1. HfPtCo2Ni2 in No. 115, 2/2 superlattice: PBEsol+DMFT largest screened d-shell local moment in the paramagnetic phase 0.651 μ_B, largest instantaneous d-shell magnetic moment 1.545 μ_B, mass enhancement m*/m 1.866
2. LaTaFeSn2 in No. 67, 1/1 superlattice: PBEsol+DMFT largest screened d-shell local moment in the paramagnetic phase 2.414 μ_B, largest instantaneous d-shell magnetic moment 2.645 μ_B
3. MnCoZn2 in No. 123: PBEsol+DMFT largest screened d-shell local moment in the paramagnetic phase 3.122 μ_B, largest instantaneous d-shell magnetic moment 3.324 μ_B
4. Ti2ON in P-62m, 1 + 1 superlattice: PBEsol+DMFT largest screened d-shell local moment in the paramagnetic phase 0.154 μ_B, largest instantaneous d-shell magnetic moment 1.484 μ_B, mass enhancement m*/m 1.188
5. wolframite-type InVO4 in No. 13: PBEsol+DMFT largest screened d-shell local moment in the paramagnetic phase 0.000 μ_B, largest instantaneous d-shell magnetic moment 1.454 μ_B
6. Ti3Pt in No. 221: PBEsol+DMFT largest screened d-shell local moment in the paramagnetic phase 0.257 μ_B, largest instantaneous d-shell magnetic moment 1.654 μ_B, mass enhancement m*/m 1.243
7. Ti6SnPb in No. 200, 1/1 superlattice: PBEsol+DMFT largest screened d-shell local moment in the paramagnetic phase 0.354 μ_B, largest instantaneous d-shell magnetic moment 1.702 μ_B, mass enhancement m*/m 1.374
8. Co2InS2 in No. 139: PBEsol+DMFT largest screened d-shell local moment in the paramagnetic phase 0.417 μ_B, largest instantaneous d-shell magnetic moment 1.498 μ_B, mass enhancement m*/m 1.565
9. CoSeS in Pmn21: PBEsol+DMFT (remark: doubtful: the result may owe much to the strain of another method's geometry) largest screened d-shell local moment in the paramagnetic phase 0.723 μ_B, mass enhancement m*/m 2.394
10. TiPt4 in No. 166: PBEsol+DMFT largest screened d-shell local moment in the paramagnetic phase 0.133 μ_B, largest instantaneous d-shell magnetic moment 1.607 μ_B, mass enhancement m*/m 1.045
11. ZrNb2N in No. 129: PBEsol+DMFT largest screened d-shell local moment in the paramagnetic phase 0.144 μ_B, largest instantaneous d-shell magnetic moment 1.734 μ_B, mass enhancement m*/m 1.100
12. MgMnSe2 in P4/mmm, 3 + 3 superlattice: PBEsol+DMFT (remark: not the ground state) largest screened d-shell local moment in the paramagnetic phase 4.816 μ_B, largest instantaneous d-shell magnetic moment 4.835 μ_B